Calculated properties

In2Ga3AlP6 (space group P3m1) by GFN1-xTB (tight binding) -> volume 23.3 A^3/atom